* hexagonal BaPt4In6 [P-6m2, #187], substitutional Pb impurity at the In site (12-fold site), 1 out of 18: PBEsol electronic DOS in a window of about ±0.4 eV centered on the Fermi energy 0.359 states/eV per atom